Task: estimate the vdW-DF-C09 result for InNbC2 (P63mc) (+2.4% biaxial strain in the (11-20) plane).
Answer: hole mass (harmonic mean over directions) 1.635 m_e

Q: What does CHGNet 0.3.0 (machine-learned potential) give for Ca2MnNbO6 (P4/mmm)?
A: The volume is 12.7 Å³ per atom.